Compound & Symmetry & System & Theory & Remark & Result \\
\hline
fcc rhodium & - & vacancy-mediated Nb diffusion on the Rh sublattice, path: the lowest for long-range travel & RPBE & - & E$_{mig}$ 1.74 eV \\
diamond-cubic Ge & Fd-3m & Ta migration by the interstitial mechanism, path: the lowest for long-range travel, charge +2 & HSE & - & E$_{mig}$ 1.36 eV \\
IrAl & Pm-3m & Al vacancy & r²SCAN & this method missed its lab check on diffusion in compounds & E$_{mig}$ 2.50 eV \\
zincite (zinc oxide) & - & vacancy-mediated Si diffusion on the Zn sublattice, path: the lowest for long-range travel within one plane, charge 0 & GGA-PBEsol & not checked against measurements & E$_{mig}$ 2.27 eV \\
α-alumina & - & Ag$_\text{i}$ diffusion, path: the lowest for long-range travel, charge +2 & HSE & not checked against measurements & E$_{mig}$ 2.09 eV \\
hexagonal titanium diboride (TiB$_{2}$) & P6/mmm & Ru diffusing by the vacancy mechanism, on the Ti sublattice, in a pair with one Ti vacancy & HSE06 on r2SCAN geometries & not checked against measurements; a hybrid on so coarse a k-mesh is unreliable in a metal; activation energies built on it missed their lab check & E$_{m}$ in the (001) plane 5.87 eV \\
CuAu-type InGaAs$_{2}$ & - & Na$_\text{i}$ diffusion, an ordered alloy, path: the lowest for long-range travel within one plane, charge +1 & GGA-PBEsol & not checked against measurements & E$_{mig}$ 0.74 eV \\
hexagonal palladium silicide (Pd$_{2}$Si) & P-62m & interstitial Si & GGA-PBEsol & the same calculation in r2SCAN missed its lab check on diffusion in compounds; a lower path may exist; the crystal distorts easily, so it may depend on the cell & basal-plane migration energy 3.36 eV; activation enthalpy of diffusion perpendicular to c, ΔH$_{f}$ + ΔH$_{m}$, at stoichiometry and 300 °C 4.10 eV \\